Simulation summary

the surface step RhH(CO)4* + O* → RhH(CO)3* + CO2* on an Rh(111) slab carrying 10.2 preadsorbed O atoms per nm² (supercell area of 1.57 nm²) was studied in rev-vdW-DF2 (remark: the barrier may be too high, as the path starts above the reactants' lowest state), where its Rh–C distance in the transition state, breaking bond equals 2.04 Å, its C-O bond length in the transition state (forming bond) equals 1.72 Å, its ν‡ (magnitude of the imaginary frequency, fixed slab) equals 361 cm⁻¹, its net adsorbate charge at the transition state from Bader analysis equals -0.40 e and its zero-point energy correction to the forward activation energy equals -0.01 eV.